Calculated properties

When AlSeBr (space group P21/c) is calculated with r2SCAN+D4, the mass density is 3.66 g cm⁻³ and the formation energy with respect to competing phases is -25 meV atom⁻¹. When AlSeBr (monoclinic, P21/m) is measured, the density is 2.98 g/cm³. We ran DFT-r2SCAN on SrBiSb (space group #11) and found that its mass density is 6.92 g cm⁻³, its cohesive energy per atom is 2.97 eV per atom and its DOS at the Fermi level is 0.14 per eV per atom. We ran optB86b-vdW on NaSiO2(OH) (space group P1) and found that its mass density is 2.37 g cm⁻³. When TlPd2S3 (space group #164) is calculated with DFT-PBE, the mass density is 6.26 g cm⁻³, the formation energy with respect to competing phases is -10 meV atom⁻¹ and the cohesive energy per atom is 3.48 eV per atom. We ran DFT-r2SCAN on LiTlPdF6 (space group #149) and found that its mass density is 6.15 g cm⁻³, its formation energy with respect to competing phases is 28 meV atom⁻¹ and its cohesive energy per atom is 3.51 eV per atom. When Ag3P11 (space group Cm) is calculated with DFT-PBE, the mass density is 3.77 g cm⁻³, the formation energy with respect to competing phases is -6 meV atom⁻¹ and the cohesive energy per atom is 3.33 eV per atom. Experiment gives it a density of 3.88 g/cm³ (monoclinic, X-ray density, X-ray diffraction). When MoNiSiP (space group Pnma) is calculated with DFT-PBE, the mass density is 6.69 g cm⁻³, the formation energy with respect to competing phases is 24 meV atom⁻¹, the cohesive energy per atom is 5.35 eV per atom and the DOS at the Fermi level is 0.31 per eV per atom. When NaNi2F8 (space group #2) is calculated with r2SCAN+rVV10, the mass density is 3.83 g cm⁻³, the formation energy with respect to competing phases is 34 meV atom⁻¹ and the cohesive energy per atom is 3.68 eV per atom.